Computed values

F⁻-induced Si–Sn bond scission in the SiGeSn model cluster SiH3-SnH3 in water (with 3 extra explicit water molecules and 1 M etchant, via an associative route) was studied in LC-ωPBE-D3(BJ)/SMD//B3LYP-D4 (remark: this method missed its lab check; the change with temperature is unreliable), where its log10 of the Eyring rate per bond in s⁻¹ (80 °C, 1 mol/L of etchant) equals 0.1.
Si-Si bond cleavage in SiH2(OH)-SiH2SiH3 (a cluster model of silicon) by HF in aqueous solution (with 3 extra explicit water molecules and 1 M etchant, via an associative route) was studied in r²SCAN-D4/SMD//B3LYP-D4 (remark: this method missed its lab check; the change with temperature is unreliable), where its log10 of the Eyring rate per bond in s⁻¹ (80 °C, 1 mol/L of etchant) equals 0.8.
HF2⁻-induced Si–C bond scission in SiF3–CH3 (low-k OSG cluster model) in aqueous solution (with 4 extra explicit water molecules and 1 M etchant, via an associative route) was studied in LC-ωPBE-D3(BJ)/SMD//B3LYP-D4 (remark: this method missed its lab check; the change with temperature is unreliable), where its log10 of the Eyring rate per bond in s⁻¹ (80 °C, 1 mol/L of etchant) equals -5.9.
the aqueous cleavage of the Si-O bond of Si(OSi(OH)3)F2-OSi(OH)3 (a cluster model of SiO2) by HF with H3O⁺ (3 further explicit waters, etchant at 1 mol/L, its parts already together, associative path) was studied in ωB97M-V/C-PCM//B3LYP-D4 (remark: this method missed its lab check; the change with temperature is unreliable), where its log10 of the Eyring rate per bond in s⁻¹ (80 °C, 1 mol/L of preassociated etchant) equals 3.1.
the aqueous cleavage of the B-O bond of [B(OH)F2-OSiH3]⁻ (a cluster model of borosilicate glass) by OH⁻ (3 further explicit waters, etchant at 1 mol/L, dissociative path) was studied in DLPNO-CCSD(T)/CBS//B3LYP-D4 plus ωB97M-V/SMD solvation (remark: this method missed its lab check; the change with temperature is unreliable; continuum solvation is poor at so high a charge), where its log10 of the Eyring rate per bond in s⁻¹ (80 °C, 1 mol/L of etchant) equals -2.8.
Within ωB97M-V/C-PCM//B3LYP-D4, the aqueous oxidation of the Si-Si bond of SiH2(OH)-SiH2BH3⁻ (a cluster model of boron-doped silicon) by peracetic acid (1 M etchant, +3 explicit H2O, multi-step oxidation) (remark: this method missed its lab check; the change with temperature is unreliable) is found to have a log10 of the Eyring rate per bond in s⁻¹ (80 °C, 1 mol/L of etchant) of -3.4.
Within LC-ωPBE-D3(BJ)/SMD//B3LYP-D4, the reaction in which the F⁻ anion splits the Si–O bond of Si(OH)3–OTi(OH)3 (a cluster model of titanium silicate) in water (with 3 extra explicit water molecules and 1 M etchant, via an associative route) (remark: this method missed its lab check; the change with temperature is unreliable; the metal has fewer neighbors than in many solids, so may react far more easily than its film; the metal may hold too few waters; forms with a further bridge, which can be much lower, were left out) is found to have a log10 of the Eyring rate per bond in s⁻¹ (80 °C, 1 mol/L of etchant) of 3.6.
Within PBE0-D3(BJ)/SMD//B3LYP-D4, the aqueous cleavage of the Si-O bond of Si(C2H5)(OH)2-OSiH3 (a cluster model of a low-k film or a silane's monolayer) by HF (with 3 extra explicit water molecules and 1 M etchant, via an associative route) (remark: this method missed its lab check; the change with temperature is unreliable) is found to have a log10 of the Eyring rate per bond in s⁻¹ (80 °C, 1 mol/L of etchant) of 1.0.